DFT results

Calculations on a loss peak (mostly the O-H stretch of weakly hydrogen-bonded OH bonded to Si; the higher in wavenumber of 2 such) in the infrared difference spectrum (after less before, reacting groups only, field normal to the surface, 20 cm-1 line width) of the step O-H* + HfI4 → O-HfI3* + HI on α-cristobalite SiO2(101) with 4.9 single silanols per nm² (1.6 nm² cell) with r2SCAN+rVV10 (remark: not checked against measurements; the product may have lower forms) yield an IR band strength lost per cell, taken as that of one line with the same peak amplitude of 11 km/mol.
With r2SCAN+rVV10, we obtain for a loss peak (mostly the antisymmetric N-H stretch of weakly hydrogen-bonded NH2 bonded to Al) in the infrared difference spectrum (after less before, reacting groups only, field normal to the surface, 20 cm-1 line width) of the step N-H* + MoO2Cl2 → N-MoO2Cl* + HCl on AlN(10-10) slab with a single H adsorbed on every top-layer N and a single NH2 on every top-layer Al (slab model with a cell area of 0.9 nm²) (remark: not checked against measurements; the product may have lower forms) an IR band strength lost per cell, taken as that of one line with the same peak amplitude of 1.7 km/mol.